Simulation summary

r²SCAN+rVV10 run on BiInS2 [Cmcm], (111) surface finished: E_surf = 0.35 J/m^2
r²SCAN+rVV10 run on nickel(II) sulfate [Cmcm] finished: bulk modulus = 101 GPa
DFT-r2SCAN run on Sr3Mn2O7 [I4/mmm], neutral V(O) defect finished: vacancy-induced change in total magnetic moment = 0.00 Bohr magnetons
DFT-r2SCAN run on KCu7P16 [P1] finished: ε∞ (r2SCAN) = 12.93
r²SCAN+rVV10 run on Ca3Cu2Sn2P4 [P-3m1] finished: heat of formation = -0.81 eV per atom
DFT-r2SCAN run on Sc2Au2Sn [P4/mbm] finished: modulus of rigidity (G) = 45 GPa, E = 119 GPa
DFT-r2SCAN run on ordered Hf2.5Zr2.5Ga3(111) surface [Amm2] finished: E_surf = 2.01 J/m^2
DFT-r2SCAN run on Sr2ZnS3(210) surface [Pnma] finished: ionization energy = 4.72 eV
DFT-r2SCAN run on NiCu3 [Pm-3m] finished: crystallographic density Dx = 9.32 g/cm³, ΔE vs. competing phases = 32 meV/atom, cohesive energy per atom = 4.04 eV per atom, D(EF) = 0.47 per eV per atom
G0W0 with spin-orbit coupling run on Mg2ZnSeS2 [Cmc2_1] finished: computed energy band gap = 4.50 eV
r²SCAN+rVV10 run on Sr3Fe2O5 [Immm] finished: bulk modulus = 113 GPa
DFT-r2SCAN run on calcium metasilicate(112) surface [Imma] finished: E_surf = 1.07 J/m^2
r²SCAN+rVV10 run on La4Sb2Te [I-42d] finished: crystallographic density Dx = 6.86 g/cm³, ΔE vs. competing phases = 36 meV/atom, cohesive energy per atom = 4.99 eV per atom, D(EF) = 0.97 per eV per atom
DFT-PBEsol run on W2Mo3Si3 [Ibam] finished: heat of formation = -0.37 eV per atom
RPBE run on Sc5O6(131) surface [C2/m] finished: RPBE-calculated hydrogen adsorption energy ΔE_H* = -0.65 eV
r²SCAN+rVV10 run on galena (lead(II) sulfide), neutral V(S) defect, S-rich finished: E_form = 2.47 eV
DFT-r2SCAN run on InZr4Se8 [R-3m] finished: magnetic moment = 0.00 Bohr magnetons per atom
r²SCAN+rVV10 run on Cu2ZnGeTe2S2(100) surface [C2] (remark: about 0.5 eV more on a face of like energy) finished: electron affinity (semilocal DFT) = 4.23 eV, E_vac − E_VBM (semilocal DFT) = 4.65 eV
DFT-HSE06 run on Ag2HfTe3 [C2/m], carriers: electrons finished: smallest HSE06 direct gap between the first and second conduction bands near the band edge (up to 5 eV) = 0.28 eV
r²SCAN+rVV10 run on ZnIn2TeS3 [P3m1], orbitals: In S Te Zn finished: ratio of In s PDOS to total DOS at EF (freestanding layer) = 35 %, In-p fraction of N(EF) for the isolated layer = 12 %, ratio of S s PDOS to total DOS at EF (freestanding layer) = 5 %, S-p fraction of N(EF) for the isolated layer = 28 %, ratio of Te s PDOS to total DOS at EF (freestanding layer) = 0.00 %, Te-p fraction of N(EF) for the isolated layer = 12 %
RPBE run on CuGeAsTe(0001) surface [R3m] (remark: on the As side of (0001), C nearest to Ge, O to As) finished: dissociative adsorption barrier of gas-phase CO2 (RPBE) = 2.513 eV, RPBE transition-state energy for CO2 dissociation = 2.51 eV
DFT-HSE06 run on FeSn(BO3)2 [R-3] (remark: the magnetic order is undecided) finished: maximum on-site magnetic moment = 3.53 Bohr magnetons, magnetization = 0.00 T, energy of the lowest non-ferromagnetic order relative to the ferromagnetic state = 0.0 meV per magnetic atom
DFT-PBEsol run on L10 titanium aluminide finished: cell volume per atom = 15.8 Å³/atom
r²SCAN+rVV10 run on shandite-type Rh3Tl2S2 finished: αV/3 at 300 K (r2SCAN, full QHA) = 17.4 ppm/K, absolute ratio of negative- to positive-Grüneisen mode contributions to thermal expansion at 300 K, calculated with r²SCAN = 0.00 %, lowest linear thermal expansion coefficient in any direction at 300 K (r2SCAN) = 8.7 ppm/K, maximum directional CTE α_max (r2SCAN, 300 K) = 27.5 ppm/K
r²SCAN+U, at the ground state's structure run on GdB2O4F [P21/c] finished: Ce(III) 5d level depth below EC (est.) = 0.82 eV
DFT-r2SCAN run on Co4ZnGa11 [P2/m] finished: cell volume per atom = 15.2 Å³/atom
r²SCAN+rVV10 run on SrLa2Se4 [I-42d] finished: bulk modulus = 62 GPa
DFT-HSE06 run on Lu7Ru2S2 [Imm2] finished: computed energy band gap = 0.00 eV
DFT-r2SCAN run on 6H-perovskite Ba3ZnIr2O9 finished: crystallographic density Dx = 8.16 g/cm³, ΔE vs. competing phases = 9 meV/atom, cohesive energy per atom = 5.10 eV per atom
r²SCAN+D4 run on Ho2Te5 [Cmcm] finished: bulk modulus = 49 GPa
DFT-HSE06 run on GaV3O8 [P2_1/m] finished: heat of formation = -2.38 eV per atom
DFT-r2SCAN run on Zn7Sb2O12 [C2/c], neutral V(O) defect, O-rich finished: E_form = 3.49 eV